Computed values

We ran GAM on Zn<sub>2</sub>Pt<sub>4</sub>Y<sub>3</sub>Ca [C2] and found that its density of states N(E) averaged over approximately E<sub>F</sub> ± 0.2 eV is 0.571 states/eV per atom.
When LuNiSiN [P4/nmm] is calculated with TPSS, the density of states N(E) averaged over approximately E<sub>F</sub> ± 0.2 eV is 0.323 states/eV per atom.
When Ru<sub>2</sub>YSiP [I4mm] is calculated with r²SCAN+rVV10, the density of states N(E) averaged over approximately E<sub>F</sub> ± 0.2 eV is 0.315 states/eV per atom.
We ran r²SCAN+D3(BJ)+SOC on Mo<sub>3</sub>V<sub>4</sub> [R-3m] and found that its density of states N(E) averaged over approximately E<sub>F</sub> ± 0.2 eV is 0.833 states/eV per atom.